Computed values

Crystal, Symmetry, Theory, Formation enthalpy [eV atom⁻¹]
GaAlSb2, I-42d, HSE06+D3, -0.18
tetragonal zircon BVO, I41/amd, r2SCANh, -2.10
SrNi3, R-3m, r²SCAN, 0.05
lanthanum formate, R3m, r²SCAN, -1.56
Rb7Na4LiCe4F24, P1, r2SCAN+U, -3.52
RuRh36Sn23, R3, r²SCAN, -0.30
Dy3NTe3, P21/c, r2SCAN+rVV10, -1.79
Ra2Nb2O7, Cmcm, HSE, -2.90